Computed values

Q: What does r2SCAN give for Cd3MgS2Se2 in Cm (-2% biaxial strain in the (001) plane)?
A: The m_e* is 0.16 mₑ.

Task: estimate the revTPSS result for β-GaN.
Answer: ΔE relative to the WZ phase 6.95 meV per atom